First-principles data

formula & system & functional & result \\
\hline
RuCpEt(CO)2 adsorbed on Si(100)-(2×1), with one Cl on each dimer atom & intact molecule, surface coverage 0.85 nm^-2 & r2SCAN+rVV10 & minimum non-bonding separation of adsorbate H from surface Cl 2.79 Å \\
HCl on Ge(111) terminated by one Cl atom per surface Ge atom & intact molecule, surface coverage 0.80 nm^-2 & r2SCAN+rVV10 & minimum non-bonding separation of adsorbate H from surface Cl 2.80 Å; largest Cl-H bond length change, adsorbed minus free molecule 0.004 Å \\